Crystal	Space group	Case	Theory	Remark	Density of states within about 0.4 eV of the Fermi level [states/eV per atom]
Ni2Al5	I4/mmm	Zn dopant on an Al site (Zn_Al) (4-fold site), 10% Zn	PBEsol	-	0.357
ordered Ti2Ta0.5Nb0.5Ru3	Amm2	-	optB88-vdW	doubtful	0.623